Computed values

* zinc blende Si$_{0.5}$Ge$_{0.5}$ (F$\bar{4}$3m, no. 216), +1% biaxial strain in the (001) plane: DFT (r2SCAN) volume 21.6 Å³/atom
* TiMoN (I-4m2), +1% uniaxial strain along [001]: PET-MAD-S 1.6 (machine-learned potential) volume 12.0 Å³/atom